{"compound": "aqueous [Au(OH)3(H2O)] complex", "system": "square planar, singlet", "method": "B3LYP-D4/C-PCM with 12 explicit outer waters", "mean Au–O(hydroxo) distance [Å]": 1.992, "mean Au–O(water) bond distance [Å]": 2.053, "mean number of hydrogen bonds accepted from the solute by outer-shell water molecules": 4.7, "average number of hydrogen bonds accepted from outer-sphere water molecules": 5.3}